{"formula": "NiAs-type nickel bismuthide", "case": "(10-10) slab, 3.6 Å thick film", "xc": "PBE", "workfunction [eV]": 4.48}
{"formula": "monoclinic TaLuLaAsO8", "sg": "Cm", "xc": "MACE-MPA-0 (machine-learned potential)", "formation energy [eV per atom]": -2.86}
{"formula": "geikielite (magnesium metatitanate)", "case": "(11-20) slab, 10.1 Å thick film", "xc": "PBE", "E_vac − E_VBM [eV]": 6.84}
{"formula": "KFe2As2", "sg": "I4/mmm", "case": "(101) surface, 7.1 Å film", "xc": "PBE", "workfunction [eV]": 3.94}
{"formula": "orthorhombic ordered W0.5Mo0.5Se2", "sg": "Pmma", "case": "2D form, 4L", "xc": "HSE06@PBE", "electron affinity [eV]": 3.66}
{"formula": "trigonal AlGa2As3", "sg": "P3m1", "case": "(11-20) slab, 10.1 Å thick film", "xc": "LDA", "electron affinity [eV]": 4.39}
{"formula": "monoclinic ordered AlTe0.375Se0.375S0.25", "sg": "Pm", "xc": "r2SCAN+D3(BJ)", "formation energy [eV per atom]": -0.68}
{"formula": "rock salt sodium fluoride", "case": "point defect Ag_{Na}, 1/16 substitution", "xc": "PET-OMat-S (machine-learned potential)", "substitutional energy [eV]": 3.64}